Computed values

compound & theory & remark & result & experiment \\
\hline
Mg$_3$Sb$_2$ (10-11) contacted by Pt (110) & r²SCAN+rVV10 with HSE06 band edges & this method failed a lab check: a barrier's change between two metals on one substrate & electron barrier 0.183 eV; hole barrier 0.334 eV & - \\
Fm-3m Al(111) on P42/mnm MgTa2O6(101), fit 2 & r²SCAN+rVV10 with HSE06 band edges & this method failed a lab check: a barrier's change between two metals on one substrate & electron barrier 0.407 eV; hole barrier 4.04 eV & - \\
PbF$_2$ (111) contacted by Au (110), coincidence cell 2 & r²SCAN+rVV10 with HSE06 band edges & this method failed a lab check: a barrier's change between two metals on one substrate & electron barrier 2.56 eV; hole barrier 2.87 eV & - \\
P42/mnm MoO2(100) on P-3m1 MgI2(0001), fit 2 & r²SCAN+rVV10 with HSE06 band edges & this method failed a lab check: a barrier's change between two metals on one substrate & electron barrier 2.92 eV; hole barrier 1.21 eV & - \\
SiC$_2$N$_4$ (111) contacted by Pt (111) & r²SCAN+rVV10 with HSE06 band edges & this method failed a lab check: a barrier's change between two metals on one substrate & electron barrier 3.42 eV; hole barrier 2.14 eV & - \\
ScPO$_4$ (110) contacted by Mo (110) & r²SCAN+rVV10 with HSE06 band edges & this method failed a lab check: a barrier's change between two metals on one substrate & electron barrier 1.91 eV; hole barrier 4.80 eV & - \\
monoclinic HfO$_2$ (11-1) contacted by TaSb$_2$ (001) & r²SCAN+rVV10 with HSE06 band edges & this method failed a lab check: a barrier's change between two metals on one substrate & electron barrier 1.54 eV; hole barrier 4.12 eV & - \\
PtSi/InGaAs$_2$ (001) contact & r²SCAN with HSE06 band edges & this method failed a lab check: a barrier's change between two contacts on one III–V crystal; this method failed a lab check: a barrier's change between two nitrides or other such compounds on Si or Ge & electron barrier 0.0617 eV; hole barrier 0.457 eV & - \\
cubic BN (110) contacted by Ta$_2$AlC (0001) & r²SCAN+rVV10 with HSE06 band edges & this method failed a lab check: a barrier's change between two metals on one substrate & electron barrier 3.18 eV; hole barrier 2.61 eV & - \\
TiSi2 on GaAs(110) & r²SCAN with HSE06 band edges & this method failed a lab check: a barrier's change between two contacts on one III–V crystal; this method failed a lab check: a barrier's change between two nitrides or other such compounds on Si or Ge & electron barrier 0.571 eV; hole barrier 0.654 eV & TiSi2 on GaAs: Schottky barrier for electrons = 0.76 eV (after RTA, ideality factor 1.09) \\
Cu (001) on MgO (001) & r²SCAN+rVV10 with HSE06 band edges & - & electron barrier 3.59 eV & - \\
Ba$_3$V$_2$O$_8$ (0001) contacted by PtCoO$_2$ (0001) & r²SCAN+rVV10 with HSE06 band edges & this method failed a lab check: a barrier's change between two metals on one substrate & electron barrier 0.385 eV; hole barrier 4.96 eV & - \\
Au/InAs (110) contact & r²SCAN with HSE06 band edges & this method failed a lab check: a barrier's change between two contacts on one III–V crystal; this method failed a lab check: a barrier's change between two nitrides or other such compounds on Si or Ge & electron barrier -0.247 eV; hole barrier 0.496 eV & Au on InAs: Schottky barrier for holes = 0.47 eV (interface Fermi level above valence-band maximum) \\
HgF$_2$ (100) contacted by CoSn$_2$ (110) & r²SCAN+rVV10 with HSE06 band edges & this method failed a lab check: a barrier's change between two metals on one substrate & electron barrier 0.0138 eV; hole barrier 2.47 eV & - \\
Os/InP (100) contact & r²SCAN with HSE06 band edges & this method failed a lab check: a barrier's change between two contacts on one III–V crystal; this method failed a lab check: a barrier's change between two nitrides or other such compounds on Si or Ge & electron barrier 0.331 eV; hole barrier 1.01 eV & - \\
Si (100) contacted by SmRh (100) & r²SCAN+rVV10 with HSE06 band edges & this method failed a lab check: a barrier's change between two metals on one substrate; 4f levels left out & electron barrier 0.595 eV; hole barrier 0.521 eV & - \\
ZrGe$_2$/In$_2$AsP (001) contact & r²SCAN with HSE06 band edges & this method failed a lab check: a barrier's change between two contacts on one III–V crystal; this method failed a lab check: a barrier's change between two nitrides or other such compounds on Si or Ge & electron barrier 0.0353 eV; hole barrier 0.715 eV & - \\
PrOBr (001) contacted by TiSi$_2$ (010) [Fddd] & r²SCAN+rVV10 with HSE06 band edges & this method failed a lab check: a barrier's change between two metals on one substrate; 4f levels left out & electron barrier 1.53 eV; hole barrier 3.85 eV & - \\
ZrSiO$_4$ (110) contacted by Al (100) & r²SCAN+rVV10 with HSE06 band edges & this method failed a lab check: a barrier's change between two metals on one substrate & electron barrier 1.27 eV; hole barrier 5.22 eV & - \\
ZrSiSe–monolayer SnS interface & r²SCAN+rVV10 with HSE06 band edges & this method failed a lab check: a barrier's change between two contacts, against spectra & electron barrier 1.72 eV; hole barrier 0.413 eV & - \\
SrTiO$_3$ (100) contacted by Hf (0001) & r²SCAN+rVV10 with HSE06 band edges & this method failed a lab check: a barrier's change between two metals on one substrate & electron barrier 0.0446 eV; hole barrier 3.29 eV & - \\
MgF$_2$ (110) contacted by Ru (10-10), coincidence cell 2 & r²SCAN+rVV10 with HSE06 band edges & this method failed a lab check: a barrier's change between two metals on one substrate & electron barrier 3.00 eV; hole barrier 6.63 eV & - \\
Pm-3m YMg(110) on F-43m ZnS(110) & r²SCAN+rVV10 with HSE06 band edges & this method failed a lab check: a barrier's change between two metals on one substrate & electron barrier 0.792 eV; hole barrier 2.61 eV & - \\
rhombohedral Al$_2$O$_3$ (0001) contacted by ZrTe$_3$ (001) & r²SCAN+rVV10 with HSE06 band edges & this method failed a lab check: a barrier's change between two metals on one substrate & electron barrier 6.41 eV; hole barrier 1.78 eV & - \\
Fm-3m Au(110) on Pm-3m ScF3(110), fit 2 & r²SCAN+rVV10 with HSE06 band edges & this method failed a lab check: a barrier's change between two metals on one substrate & electron barrier 2.38 eV; hole barrier 6.42 eV & - \\
Pt$_2$Si/Ge (100) contact & r²SCAN with HSE06 band edges & - & electron barrier 0.682 eV; hole barrier -0.0290 eV & - \\
ErAs/BeTe (110) contact & r²SCAN with HSE06 band edges & this method failed a lab check: a barrier's change between two contacts on one III–V crystal; this method failed a lab check: a barrier's change between two nitrides or other such compounds on Si or Ge; 4f levels left out & electron barrier 0.732 eV; hole barrier 1.68 eV & - \\
Fm-3m Cu(100) on P41212 SiO2(001) & r²SCAN+rVV10 with HSE06 band edges & this method failed a lab check: a barrier's change between two metals on one substrate & electron barrier 3.61 eV; hole barrier 3.94 eV & Cu on SiO2 (amorphous): Schottky barrier for electrons = 3.85 eV (film, thermal oxide on (100) Si, internal photoemission) \\
Ba/SiGe (110) contact & r²SCAN with HSE06 band edges & - & electron barrier 0.644 eV; hole barrier 0.390 eV & - \\
Cu (001) on ZnF$_2$ (100) & r²SCAN+rVV10 with HSE06 band edges & - & electron barrier 1.51 eV & - \\
AlSb (111)A contacted by Ti$_6$O (0001), coincidence cell 2 & r²SCAN+rVV10 with HSE06 band edges & this method failed a lab check: a barrier's change between two metals on one substrate & electron barrier 0.892 eV; hole barrier 0.662 eV & - \\
Im-3m Na(100) on Fm-3m MgO(100) & r²SCAN+rVV10 with HSE06 band edges & this method failed a lab check: a barrier's change between two metals on one substrate & electron barrier 2.22 eV; hole barrier 4.47 eV & - \\